At the r2SCAN level, MnVO4 (I41md, #109) shows a volume of 9.5 Å³/atom.